| Formula | Symmetry | Functional | Volume [A^3/atom] |
|---|---|---|---|
| Zr₂AlSiTe₂ | #115 | r2SCAN | 22 |